Calculated properties

| Crystal | Space group | Method | Result |
|---|---|---|---|
| Sn2SiGeO8 | I-4m2, no. 119 | DFT (LDA) | bulk modulus B 202 GPa |
| Pb3Sn2SeTe4 | I4mm, no. 107 | DFT (r2SCAN) | lattice parameter a 4.531 angstrom; c lattice constant 32.22 angstrom; calculated density 7.274 g/cm³; average nearest-neighbour interatomic distance 3.061 angstrom; shortest Pb nearest-neighbour distance 3.128 angstrom; maximum first-shell bond length around lead 3.442 angstrom |